When HfTaS2Te2 [P3m1, no. 156] is calculated with DFT-r2SCAN, the density of states within about 0.4 eV of the Fermi energy is 0.431 states/eV per atom. When Ta2CSeS [P2/m, no. 10] is calculated with OFR2, the density of states within about 0.4 eV of the Fermi energy is 0.244 states/eV per atom. We ran DFT-r2SCAN on the N(C) defect (site 1 of 2) in Hf4AlC3 [P6_3/mmc, no. 194] (4.17% N) and found that its density of states within about 0.4 eV of the Fermi energy is 0.212 states/eV per atom. We ran optB88-vdW on Pt3Te8 [R-3, no. 148] and found that its density of states within about 0.4 eV of the Fermi energy is 0.490 states/eV per atom. When Sb substituting for P in Sc2PAs [R-3m] (1 in 13) is calculated with rev-vdW-DF2, the density of states within about 0.4 eV of the Fermi energy is 0.158 states/eV per atom. When Au substituting for Mg in Mg2Pb [Fm-3m] (1 in 16) is calculated with TM, the density of states within about 0.4 eV of the Fermi energy is 0.191 states/eV per atom. We ran MVS on TaSiC2 [P-4m2, no. 115] and found that its density of states within about 0.4 eV of the Fermi energy is 0.241 states/eV per atom. We ran rev-vdW-DF2 on the neutral Va(Cu) defect in CuIn2Sn2 [C2/c, no. 15] (30-atom cell) and found that its density of states within about 0.4 eV of the Fermi energy is 0.438 states/eV per atom. We ran DFT-r2SCAN on a neutral Cu vacancy (site 1 of 2) in MgCu2 [P63/mmc] (36-atom cell) and found that its density of states within about 0.4 eV of the Fermi energy is 0.365 states/eV per atom. We ran DFT-r2SCAN on the neutral Va(N) defect in HfMoN [P3m1, no. 156] (27-atom cell) and found that its density of states within about 0.4 eV of the Fermi energy is 0.395 states/eV per atom. We ran DFT-HSE06 on a neutral C-on-N antisite in Ta2CN [Cmc21] (32-atom cell) and found that its density of states within about 0.4 eV of the Fermi energy is 0.448 states/eV per atom. When the Ti(Nb) defect (next to 2 Nb, 4 Ni and 6 Rh) in NbRhNi [Amm2, no. 38] (8.33% Ti) is calculated with DFT-r2SCAN, the density of states within about 0.4 eV of the Fermi energy is 0.659 states/eV per atom.